First-principles data

When the Vac_O–C_O center in ferroelectric orthorhombic HfO2 (charge +1, spin 1/2, on the O site with 4 Hf at a mean 2.18 Å and the O site with 4 Hf at a mean 2.18 Å, about C1 symmetry, nucleus: Hf with 5 O at 2.04 to 2.20 Å and 1 C at 2.18 Å, 2.18 Å from the atom with the most spin) is calculated with DD-PBE0 on HSE06 geometries (remark: this charge is never the stable one; the electron may be partly the host's own), the net spin on the atom (in its Voronoi cell) is 0.008 electrons.

We ran DD-PBE0 on HSE06 geometries on a Mo_Ga center in hexagonal GaN (charge +2, spin 1/2, about Cs symmetry, nucleus: Mo with 4 N at 1.90 to 1.93 Å, part of the defect and with the most spin) and found that its net spin on the atom (in its Voronoi cell) is 0.743 electrons.

When the Vac_O–Zr_La center in A-type La2O3 (charge +2, spin 1/2, on the O site with 4 La at a mean 2.39 Å, about C3v symmetry, nucleus: La with 7 O at 2.35 to 2.79 Å, 3.72 Å from the atom with the most spin) is calculated with r2SCAN on HSE06 geometries, the net spin on the atom (in its Voronoi cell) is 0.030 electrons.

When a Hf_Y center in cubic Y2O3 [Ia-3] (charge 0, spin 1/2, on the Y site with 6 O at a mean 2.28 Å, about C1 symmetry, nucleus: Hf with 6 O at 2.06 to 2.14 Å, part of the defect, 3.5 Å from the atom with the most spin) is calculated with DD-PBE0 on HSE06 geometries, the net spin on the atom (in its Voronoi cell) is 0.004 electrons.

We ran DD-PBE0 on HSE06 geometries on a Tc_Si center in α-quartz SiO2 [P3_221] (charge 0, spin 1/2, about C2 symmetry, nucleus: Si with 4 O at 1.60 to 1.62 Å, 3.16 Å from the atom with the most spin, mean of 2 alike) (remark: the ground state is unsure) and found that its net spin on the atom (in its Voronoi cell) is 0.003 electrons.

When a Nb_Si center in 4H-SiC (4H polytype, charge 0, spin 1/2, on the quasi-cubic site of Si, about C1 symmetry, nucleus: Si with 4 C at 1.86 to 1.91 Å, 3.02 Å from the atom with the most spin) is calculated with HSE06 (remark: not fully relaxed), the net spin on the atom (in its Voronoi cell) is 0.013 electrons, the net s spin on the atom (in its PAW sphere) is 0.004 electrons, the net p spin on the atom (in its PAW sphere) is 0.003 electrons and the net d spin on the atom (in its PAW sphere) is 0.002 electrons.

When the Cl_O–Cl_O center in alpha-Al2O3 (charge +1, spin 1/2, about C1 symmetry, nucleus: O with 4 Al at 1.80 to 2.01 Å, 1.8 Å from the atom with the most spin) is calculated with r2SCAN on HSE06 geometries (remark: this charge is never the stable one), the net spin on the atom (in its Voronoi cell) is 0.036 electrons.

When Sc on Hf's site next to Ti on Hf's site in HfZrO4 [Pc] (polar orthorhombic phase, Hf and Zr in alternate (001) planes, charge 0, spin 1/2, about C1 symmetry, nucleus: Zr with 7 O at 2.02 to 2.29 Å, 2.28 Å from the atom with the most spin) is calculated with HSE06 (remark: a lower, rearranged state exists), the net spin on the atom (in its Voronoi cell) is -0.008 electrons, the net s spin on the atom (in its PAW sphere) is -0.002 electrons and the net d spin on the atom (in its PAW sphere) is -0.006 electrons.